First-principles data

Calculations on a neutral vacant Ni site (next to 4 Ni and 8 Pt) in intermetallic Pt4Ni3Ga (C2/m) (32-atom cell, chemical potentials of the pure elements) with HSE06 (remark: doubtful: it includes the strain energy of another functional's geometry) yield a formation energy of 1.32 eV.